First-principles data

At the HISS + transition-state theory with a kT/h prefactor level, an O vacancy near the interface of a-HfO2 on ML MoS2 (6.1 Å into the amorphous HfO2 from interface 1, total charge +1, reaction: H in the O vacancy → the vacancy + H on a nearby anion) (remark: one path at one site in one model; not checked against measurements) shows a log10 of the zero-point-corrected forward rate per second (at 125 °C) of -25.1, a log10 of the zero-point-corrected forward rate per second (at 400 °C) of -9.3, a log10 of the zero-point-corrected reverse rate per second (at 125 °C) of 10.0 and a log10 of the zero-point-corrected reverse rate per second (at 400 °C) of 11.4.
At the HSE06-D3(BJ)//r2SCAN+rVV10 level, the reaction O-H* + MoO2Br2 → O-MoO2Br* + HBr at a full inhibitor layer of aniline (bound by aniline + OH* → C6H6N* + H2O; 4.5 per nm²) on amorphous Al2O3 with 7.2×10¹⁴ OH/cm² (1.11 nm² supercell) (remark: not checked against measurements; one patch of a glass that a learned potential made; the slab has a lower form) shows a reaction energy (from the separated reactants to the separated products) of 0.47 eV.
According to RPBE//r2SCAN+rVV10, the reaction Ge2H6(g) → GeH3* + GeH3* (dissociative adsorption; the two halves go to facing atoms of two dimer rows) at whichever two nearby dimer atoms give the lowest path (bare Si and bare Si) on clean Si(001)-2x1 with its in-plane lattice constant changed by +1.5% (2.44 nm² surface cell) (remark: not checked against measurements; the path was followed in a higher electronic state) has a reaction energy (from the separated reactants to the product) of -1.39 eV.
At the RPBE//rev-vdW-DF2 level, chlorine loss from adsorbed SiH3Cl (SiH3Cl* → SiH3* + Cl*) on the Mo/Si-terminated (110) slab of tetragonal MoSi2 (remark: it probably has a faster way to split) shows an activation barrier from the adsorbed reactant of 0.13 eV and an energy of the transition state relative to the gas-phase reactant of -0.57 eV.
At the optB88-vdW//rev-vdW-DF2 level, the surface reaction CHNH2_ads → CNH2_ads + H_ads on TiN(100), N/Ti termination (remark: not checked against measurements) shows a reaction energy (each species adsorbed separately) of 1.13 eV.
At the optB88-vdW//rev-vdW-DF2 level, the reaction O2* → 2 O* on Ru(0001) precovered with 2.0 tmm per nm² (1.02 nm² cell, tmm: trimethylenemethane) (remark: the same calculation in rev-vdW-DF2 missed its lab check on clean surfaces' barriers; an adsorbed state may be short-lived; it may split as it lands; no saddle, as the path falls straight to the products; the top lies below the separated reactants or products) shows an energy of the proposed path's top above the adsorbed reactant of -0.05 eV.
At the r²SCAN level, Hf migration by the vacancy mechanism in TiSi2 (space group Fddd) (on Ti's site, paired with a vacancy of Ti, axes a < b < c) (remark: not checked against measurements; an upper bound; activation energies built on it missed their lab check) shows a migration barrier (along [011]) of 4.00 eV, a upper bound on the migration barrier (in all three dimensions) of 4.22 eV and a top of the highest hop in which the guest moves (above the lowest guest-vacancy pair) of 3.88 eV.
At the PBEsol ΔSCF on r2SCAN+rVV10 geometries level, a C atom (bonded to 3 F and C; C-F 1.34 to 1.35 Å, C-C 1.52 Å) of intact adsorbed hexafluoroacetylacetone (enol) on Rh(111) (clean surface) (adsorbed at an areal density of 1.01/nm²) (remark: its lab check passed, but had no case like this) shows a core-level C 1s binding energy (from the Fermi level, calibrated to one measured line) of 290.87 eV.
According to r2SCAN+rVV10, tetragonal (P42/nmc) HfO2 (clamped to the polar phase's (101) plane at -2% biaxial strain, in its own lowest orientation) has a density of 10.786 g/cm³ and an effective polar phonon frequency of 193 cm-1.
According to r2SCAN ΔSCF on r2SCAN+rVV10 geometries, an O atom (in C3H11HfO3Si; bonded to Si and Hf) of the adsorbed product of the step Hf-O-H* + SiMe3(NMe2) → Hf-O-SiMe3* + HNMe2 (earlier: HfCl4 binds at O-H and loses Cl as HCl, then H2O replaces the grafted group's Cl with OH, releasing HCl (three times)) on α-cristobalite SiO2(101) with 4.9 Q³ silanols/nm² (adsorbed at an areal density of 0.61/nm²) (remark: not checked against measurements; the product may have lower forms) has a core-level O 1s binding-energy shift (relative to O bonded to 2 H in gaseous H2O) of -3.34 eV, an initial-state part of the O 1s shift (relative to O bonded to 2 H in gaseous H2O) of -0.26 eV and a final-state (screening) part of the O 1s shift (relative to O bonded to 2 H in gaseous H2O) of -3.08 eV.
At the scalar-relativistic r2SCAN level, the manganese–rhenium neutral-atom pair in isolation (lowest electronic state found, unrestricted calculation) shows a net number of unpaired spins (0.7 Å apart) of 2, a net number of unpaired spins (0.8 Å apart) of 2, a net number of unpaired spins (0.9 Å apart) of 2, a net number of unpaired spins (1 Å apart) of 2, a net number of unpaired spins (1.1 Å apart) of 2 and a net number of unpaired spins (1.2 Å apart) of 2.
According to r²SCAN, K in an interstitial position (K_i) in sinoite (disilicon dinitride oxide) (remark: this charge state isn't settled; may be far off, from a poor partition) has a Bader charge of the K atom (defect charge -1) of 0.77 e and a Bader charge of the K atom (defect charge -2) of 0.79 e.
At the r2SCAN+rVV10 level, indium and tantalum co-doped tetragonal-phase ZrO2 (P42/nmc), at 3.12% and 3.12% of cation sites, respectively (stress-free, Zr30InTaO64 SQS supercell, one configuration) (remark: this method missed its lab check) shows an energy relative to the polar Pca21 phase of 29.4 meV per formula unit.
At the ωB97M-V//ωB97X-D3(BJ) (ωB97X-V for some structures) level, the reaction of MoCl4 with SiH2Cl2 to form Mo(SiHCl2)Cl3 and HCl in the gas phase shows a Eckart tunneling factor at the highest transition state (100 °C) of 1.7, a Eckart tunneling factor at the highest transition state (200 °C) of 1.4, a Eckart tunneling factor at the highest transition state (300 °C) of 1.2 and a Eckart tunneling factor at the highest transition state (400 °C) of 1.2.
According to r2SCAN on HSE06 geometries, N on O's site in HfZrO4 (space group Pc) (polar orthorhombic phase, Hf and Zr in alternate (001) planes, charge 0, spin 1/2, on the O site with 2 Hf and 1 Zr at a mean 2.11 Å, about C1 symmetry, nucleus: O with 2 Zr at 2.13 to 2.26 Å and 2 Hf at 2.14 to 2.24 Å, 2.78 Å from the atom with the most spin) (remark: this charge is never the stable one; in a test radical the isotropic part was over 25% off the all-electron value) has an isotropic ¹⁷O hyperfine coupling a of -12.7 MHz and an axial ¹⁷O hyperfine coupling b (A∥ = a + 2b) of -4.77 MHz.
According to r2SCAN+rVV10//rev-vdW-DF2, HI adsorbed on Al-terminated Al3Ta(110) (remark: the same calculation in rev-vdW-DF2 missed its lab check; some starts fell apart, so it may be short-lived) has an adsorption energy (negative if bound) of -0.31 eV.
According to ωB97M-V//ωB97X-D3(BJ), the gas-phase protolysis Rh(C2H4)2Cp + HCl → Rh(C2H4)2Cl + CpH (remark: this method missed its lab check on transition metals' reaction enthalpies) has a reaction enthalpy at 298 K of 91.0 kJ/mol, a Gibbs energy of reaction at 100 °C and 1 bar of 78.3 kJ/mol, a Gibbs energy of reaction at 200 °C and 1 bar of 74.9 kJ/mol, a Gibbs energy of reaction at 300 °C and 1 bar of 71.6 kJ/mol and a Gibbs energy of reaction at 400 °C and 1 bar of 68.5 kJ/mol.
According to r2SCAN with HSE06 band edges, H substituting for C (HC) in 4H-carborundum (Wyckoff 2a site, 4-fold coordinated by Si, mean neighbour distance 1.89 Å) (remark: a further charge may be stable) has a highest stable charge of 3 e and a lowest stable charge of -1 e.
According to ωB97X-D3(BJ), gaseous RuH(C6H6)(OH) has a dipole moment of 3.64 D.
According to B2GP-PLYP-D3(BJ)//ωB97X-D3(BJ), the gas-phase dissociative ionization e⁻ + AlH3(OMe2) → AlH2(OMe2) + H⁺ + 2 e⁻ (remark: not checked against measurements) has a thermochemical threshold energy at 0 K of 17.24 eV.
According to LDA on PBEsol geometries, random vacancies on the Cu sublattice of Cu3Al (space group #59) (Cu-site fraction 8%, overall site fraction 6.2/100) (remark: a cell changed shape, which a film might not allow) has a density of states at the Fermi level of 0.28 states/(eV atom).
According to HSE, interstitial Fe in AlSb (space group F-43m) (remark: a lower state may be missing; spin-orbit coupling matters here, and is left out; less sure for a partly filled d or f shell; a charge may not be stable; this method missed its lab check) has a transition level above valence band (0/-1) of 1.74 eV and a transition level below conduction band (0/-1) of 0.01 eV.
At the r²SCAN level, an In atom (bonded to 5 O; 3.62 Å from the defect) at an O vacancy holding one H (charge +1; as H on metal; the missing O was bonded to 3 In; nearest metals In at 2.0 Å, In at 2.1 Å, In at 2.8 Å, In at 3.3 Å and In at 3.7 Å) in amorphous indium zinc oxide with an atomic In:Zn ratio of 2:1 (remark: not checked against measurements; a learned potential made the glass; without the cell's charged background, about 0.2 eV higher per unit of positive charge; with the core hole its sign may differ) shows an initial-state In 1s binding-energy shift (relative to its element's mean in the defect-free film) of 0.05 eV and an initial-state In 1s binding-energy shift (relative to the same atom without the defect) of 0.04 eV.
At the a collision-limit estimate on ωB97M(2)//PBE0-D3(BJ) level, the gas-phase reaction Cr(CO)5(SMe2) → Cr(CO)5 + Me2S (remark: not checked against measurements) shows a log10 of an upper bound on the high-pressure rate constant in s⁻¹ (200 °C) of 1.1, a log10 of an upper bound on the high-pressure rate constant in s⁻¹ (300 °C) of 4.2 and a log10 of an upper bound on the high-pressure rate constant in s⁻¹ (400 °C) of 6.4.